r2SCAN ΔSCF gives an O interstitial in monoclinic zirconium dioxide (charge +2, atom: Zr with 8 O at 2.05 to 2.29 Å, 2.3 Å from the defect) (remark: such values missed their lab check, which had only other elements) a Zr 3d core-level binding energy shift from the defect-free crystal of 0.64 eV, an initial-state term of ΔE_B(Zr 3d) (defective minus perfect crystal) of 0.64 eV and a final-state contribution to the Zr 3d core-level shift relative to the perfect crystal of 0.00 eV.